DFT results

BaPdSn (P21/c, no. 14), 119Sn Mössbauer resonance
functional: DFT (r2SCAN)
chemical isomer shift of tin relative to SnO2 or CaSnO3: 1.94 mm/s
nuclear quadrupole splitting of Sn: -1.37 mm/s
electric field gradient (EFG) Vzz at tin nuclei: 15.0 ×10²¹ V/m²
EFG asymmetry (Sn): 0.79

CrSnSe4 (C2/m), 119Sn Mössbauer spectrum
functional: r²SCAN+rVV10
chemical isomer shift of tin relative to SnO2 or CaSnO3: 1.56 mm/s
nuclear quadrupole splitting of Sn: 0.16 mm/s
electric field gradient (EFG) Vzz at tin nuclei: -1.66 ×10²¹ V/m²
EFG asymmetry (Sn): 0.92

MnCrSnCl6 (Cc, no. 9), 119Sn Mössbauer resonance
functional: r²SCAN+rVV10
chemical isomer shift of tin relative to SnO2 or CaSnO3: 4.25 mm/s
nuclear quadrupole splitting of Sn: -0.40 mm/s
electric field gradient (EFG) Vzz at tin nuclei: 4.43 ×10²¹ V/m²
EFG asymmetry (Sn): 0.74

La2Ag2Sn (Immm, no. 71), 119Sn Mössbauer resonance
functional: DFT (r2SCAN)
chemical isomer shift of tin relative to SnO2 or CaSnO3: 1.75 mm/s
nuclear quadrupole splitting of Sn: 0.65 mm/s
electric field gradient (EFG) Vzz at tin nuclei: -7.67 ×10²¹ V/m²
EFG asymmetry (Sn): 0.42